{"compound": "orthorhombic CoNi₃Al₃ intermetallic", "space_group": "Imm2", "system": "(100) surface, film thickness 5.3 Å", "method": "r2SCAN", "density of states N(E) averaged over approximately E_F ± 0.2 eV [states/eV per atom]": 0.571, "spin polarization P close to the Fermi level [%]": -17.80, "largest on-site spin moment [μ_B]": 1.959}
{"compound": "orthorhombic MgHg₂S₃ (magnesium mercury sulfide)", "space_group": "Cmc2₁", "system": "(100) surface, film thickness 18.4 Å", "method": "rev-vdW-DF2", "calculated minimum direct energy gap [eV]": 1.097}
{"compound": "rhombohedral HfZr₂S₆ (hafnium zirconium sulfide)", "space_group": "R3̄", "system": "tin replacing hafnium (Sn_Hf), 1/4 substitution", "method": "HSE06+D3(BJ)", "remark": "doubtful: it includes the strain energy of another functional's geometry", "substitutional energy [eV]": 4.40}
{"compound": "monoclinic Mg₄SnSiO₈", "space_group": "C2/m", "system": "neutral silicon-on-magnesium antisite defect (Si_Mg) (4-fold site), 28-atom supercell, referenced to the pure elements", "method": "SCAN+rVV10", "remark": "doubtful: it includes the strain energy of another functional's geometry", "defect formation enthalpy ΔH_f [eV]": 4.60}
{"compound": "FeCoSn4", "space_group": "I422", "system": "neutral Sn vacancy, 24-atom cell, from the pure elements", "method": "PBEsol", "defect formation enthalpy ΔH_f [eV]": 1.59}
{"compound": "C14 Be₂W", "system": "neutral beryllium vacancy (V_Be) (site 2 of 2), cell size N_atoms = 36", "method": "r2SCAN", "average outward movement of the atoms coordinating the defect site [angstrom]": -0.003, "largest displacement of a host atom [angstrom]": 0.036}
{"compound": "orthorhombic IrPt₂CuAl₈ intermetallic", "space_group": "C222", "method": "HSEsol", "density of states N(E) averaged over approximately E_F ± 0.4 eV [states/eV per atom]": 0.348}
{"compound": "monoclinic ordered Cd₀.₄Zn₀.₆S", "space_group": "Cm", "system": "(010) surface, film thickness 3.9 Å", "method": "PBEsol", "surface energy per unit area [J/m²]": 0.38}
{"compound": "half-Heusler TiNiSb", "system": "tin replacing antimony (Sn_Sb), 1/8 substitution", "method": "PBEsol+DMFT", "largest paramagnetic-state d-shell local moment at long times [μ_B]": 0.336, "maximum instantaneous local moment of a d shell [μ_B]": 1.675}
{"compound": "hexagonal LaCo₄B (lanthanum cobalt boride)", "space_group": "P6/mmm", "system": "gadolinium replacing lanthanum (Gd_La) (18-fold site), 1/6 substitution", "method": "PBEsol", "a-axis lattice constant [angstrom]": 5.035, "cell parameter along the c axis [angstrom]": 6.741, "mean dopant-site bond length (CN = 18) [angstrom]": 2.871, "volume change per atom [%]": -0.753}
{"compound": "rhombohedral K₄HgP₂ (potassium mercury phosphide)", "space_group": "R3̄m", "system": "(112̄0) surface, film thickness 8.4 Å", "method": "WC", "remark": "doubtful: it includes the strain energy of another functional's geometry", "surface energy per unit area [J/m²]": 0.40}
{"compound": "orthorhombic FeZnSnO₄ (iron zinc tin oxide)", "space_group": "Imma", "system": "neutral iron-on-tin antisite defect (Fe_Sn), 28-atom supercell, referenced to the pure elements", "method": "r²SCAN+rVV10", "remark": "doubtful: it includes the strain energy of another functional's geometry", "defect formation enthalpy ΔH_f [eV]": -0.45}